{"formula": "La6Ag5In", "sg": "Cmmm", "xc": "r2SCAN meta-GGA", "formation energy from the elements [eV/atom]": -0.3}
{"formula": "orthorhombic ordered Rb0.5Li0.5SbSe2", "sg": "No. 63", "xc": "r²SCAN+rVV10", "formation energy from the elements [eV/atom]": -0.7}
{"formula": "CsNaInI3", "sg": "P21/m", "xc": "r²SCAN+rVV10", "formation energy from the elements [eV/atom]": -1.2}
{"formula": "monoclinic ordered V3W0.5Mo1.5", "sg": "No. 11", "xc": "r2SCAN meta-GGA", "formation energy from the elements [eV/atom]": -0.1}
{"formula": "hexagonal Rb3Mo2Br9", "sg": "No. 194", "xc": "r²SCAN+U+rVV10", "formation energy from the elements [eV/atom]": -1.4}
{"formula": "hexagonal La8RhIn3", "sg": "No. 186", "xc": "r2SCAN meta-GGA", "formation energy from the elements [eV/atom]": -0.5}
{"formula": "tetragonal MgAu2Al", "sg": "No. 123", "xc": "r2SCAN meta-GGA", "formation energy from the elements [eV/atom]": -0.5}
{"formula": "monoclinic Bi4V2O11", "sg": "No. 4", "xc": "r2SCAN meta-GGA", "formation energy from the elements [eV/atom]": -1.8}
{"formula": "MnPt2Au6", "sg": "C2/m", "xc": "r2SCAN meta-GGA", "formation energy from the elements [eV/atom]": -0.1}
{"formula": "La2AgAl2", "sg": "C2/m", "xc": "r2SCAN meta-GGA", "formation energy from the elements [eV/atom]": -0.4}
{"formula": "tetragonal Yb3Cu2O4Br2", "sg": "No. 139", "xc": "r²SCAN+rVV10", "formation energy from the elements [eV/atom]": -2.2}
{"formula": "tetragonal NpCr2Si2C", "sg": "No. 123", "xc": "r2SCAN meta-GGA", "formation energy from the elements [eV/atom]": -0.4}
{"formula": "CePa9O20", "sg": "P-1", "xc": "r2SCAN meta-GGA", "formation energy from the elements [eV/atom]": -3.9}
{"formula": "orthorhombic Y3Rh4In4", "sg": "No. 71", "xc": "r2SCAN meta-GGA", "formation energy from the elements [eV/atom]": -0.7}
{"formula": "orthorhombic CoZnSn", "sg": "No. 63", "xc": "r2SCAN meta-GGA", "formation energy from the elements [eV/atom]": 0.1}
{"formula": "TlTiVF6", "sg": "C2/c", "xc": "r²SCAN+U", "formation energy from the elements [eV/atom]": -3.0}
{"formula": "orthorhombic CaAu6Zn6", "sg": "No. 71", "xc": "r2SCAN meta-GGA", "formation energy from the elements [eV/atom]": -0.4}
{"formula": "monoclinic NaLi2PaS4", "sg": "No. 10", "xc": "r2SCAN meta-GGA", "formation energy from the elements [eV/atom]": -1.7}
{"formula": "Sc2NiCu", "sg": "Fm-3m", "xc": "r2SCAN meta-GGA", "formation energy from the elements [eV/atom]": -0.4}
{"formula": "tetragonal Sr4Mg3Al", "sg": "No. 123", "xc": "r2SCAN meta-GGA", "formation energy from the elements [eV/atom]": -0.1}
{"formula": "tetragonal K2AlHF4", "sg": "No. 123", "xc": "r2SCAN meta-GGA", "formation energy from the elements [eV/atom]": -2.9}
{"formula": "tetragonal HfCoNi2", "sg": "No. 123", "xc": "r2SCAN meta-GGA", "formation energy from the elements [eV/atom]": -0.3}
{"formula": "monoclinic LiCu2MnCl6", "sg": "No. 15", "xc": "r²SCAN+U", "formation energy from the elements [eV/atom]": -1.2}
{"formula": "CaIn6Te10", "sg": "C2", "xc": "r²SCAN+rVV10", "formation energy from the elements [eV/atom]": -0.6}
{"formula": "Na5GaPb2", "sg": "P21/m", "xc": "r2SCAN meta-GGA", "formation energy from the elements [eV/atom]": -0.2}
{"formula": "orthorhombic K3ScP2", "sg": "No. 72", "xc": "r²SCAN+rVV10", "formation energy from the elements [eV/atom]": -0.8}
{"formula": "monoclinic ordered Rb0.5K0.5BeCl3", "sg": "No. 15", "xc": "r²SCAN+rVV10", "formation energy from the elements [eV/atom]": -1.9}
{"formula": "triclinic C11H9N5O6", "sg": "No. 2", "xc": "r²SCAN+rVV10", "formation energy from the elements [eV/atom]": -0.2}
{"formula": "monoclinic Ho3NSe3", "sg": "No. 15", "xc": "r2SCAN meta-GGA", "formation energy from the elements [eV/atom]": -2.2}
{"formula": "Ce2NiS4", "sg": "P21/m", "xc": "r2SCAN meta-GGA", "formation energy from the elements [eV/atom]": -1.8}
{"formula": "tetragonal CaNi2Zn2", "sg": "No. 139", "xc": "r2SCAN meta-GGA", "formation energy from the elements [eV/atom]": -0.2}
{"formula": "monoclinic Cs6GaBi3", "sg": "No. 11", "xc": "r²SCAN+rVV10", "formation energy from the elements [eV/atom]": -0.6}